Computed values

tetragonal K₂Na₂OSe (space group P4mm); r²SCAN; volume: 22.4 Å³/atom
orthorhombic CsAuZnSe₂ (space group Cmme); HSE; calculated smallest direct gap: 2.818 eV